Simulation summary

r²SCAN predicts that ordered BaAuGe$_{0.5}$Si$_{0.5}$ in P$\bar{6}$m2, #187 has a density of 7.68 g/cm^3, an energy relative to competing phases of 46 meV atom⁻¹, an atomization energy per atom of 3.93 eV/atom and a DOS(E$_F$) of 0.69 per eV per atom. r²SCAN predicts that BaCaO2 in P4/mmm has a magnetization M of 0.0 Bohr magnetons per atom. an independent-particle absorption spectrum (r²SCAN, shifted to HSE06's gap) gives SbIF$_2$ in Cm, #8 an electronic contribution to the relative permittivity at the independent-particle level of 4.04, an Abbe value of 14.1 and a calculated absorption onset offset E$_{onset}$ − E$_g$ of 0.25 eV. r²SCAN gives LaCo$_4$Si$_3$P$_9$ in R3, #146 a magnetization M of 0.0 Bohr magnetons per atom. the Bethe-Salpeter equation (on r²SCAN's bands) gives CsSnF$_3$ (cesium tin fluoride) in R3c, #161 an E$_b$^BSE (lowest singlet exciton) of 1.028 eV, a splitting between the lowest singlet and the lowest bright exciton of 0.000 meV, a total oscillator strength f$_{tot}$ of the first bright exciton of 6.13 per nm³, an oscillator strength of the first bright exciton along its strongest polarization direction of 9.2 per nm³ and an E(S$_1$) − E(T$_1$) of 1060.2 meV. HSE gives Na2CO3 in Cc a calculated direct band gap of 6.19 eV. r²SCAN predicts that Nb$_2$V$_3$Ga intermetallic in Amm2, #38 has a magnetization M of 0.0 Bohr magnetons per atom. r²SCAN+rVV10 predicts that Ac$_2$GeBr in R$\bar{3}$m, #166 has a heat of formation of -1.4 eV/atom. r²SCAN gives ScAlO$_3$ perovskite in Pnma, #62 a bulk elastic modulus of 229 GPa. When ScAlO3 (Pnma) is measured, the bulk modulus is 232 GPa (orthorhombic perovskite, 298 K). r²SCAN gives BaPtSnO4 in Pnma a density of 7.38 g/cm^3, an energy relative to competing phases of 93 meV atom⁻¹ and an atomization energy per atom of 5.01 eV/atom. r²SCAN+rVV10 gives FeAuSe2 in I-42d a volume of 23 Å³/atom. GGA-PBEsol predicts that NaAu4Zn2 in I4/mmm has an intrinsic (phonon-limited) resistivity along the easy transport direction at 300 K of 5.97 μΩ-cm, a ρ$_{max}$/ρ$_{min}$ over crystal directions of 1.37, a ρ$_{ph}$(77 K) from Ziman's resistivity formula of 1.51 μΩ-cm, a relative temperature coefficient of the electron-phonon resistivity, d(ln ρ)/dT, at 300 K of 0.34 % per K, a τ$_{Drude}$(300 K) of 18.5 fs and a PBEsol plasma energy of 6.02 eV. r²SCAN gives SiB6 in R-3m a magnetization M of 0.1 Bohr magnetons per atom. r²SCAN+rVV10 predicts that Tl$_2$HgS$_2$ (thallium mercury sulfide) in Pbam, #55 has a density of 8.17 g/cm^3, an energy relative to competing phases of 27 meV atom⁻¹ and an atomization energy per atom of 2.65 eV/atom. r²SCAN predicts that CuAl in Pm-3m has an α$_{sol}$ (flat surface) of 24 %, a localized surface plasmon resonance quality factor −ε$_1$/ε$_2$ at 800 nm of 0.36, a R(800 nm) of 73 %, a visible light transmittance of a film 10 nm thick of 10 % and a difference in %R between polarizations (λ = 800 nm) of 0 points. r²SCAN, of the electrons alone, at long wavelengths gives LiCaLaSe₃ in Imm2 a birefringence of 0.065 and a RI of 2.387.